Simulation summary

We ran PET-OMat-S (machine-learned potential) on ordered InP₀.₄As₀.₆ in I4̄m2 and found that its frequency of the lowest Γ-point optical mode (negative values denote imaginary frequencies) is 44.72 cm⁻¹.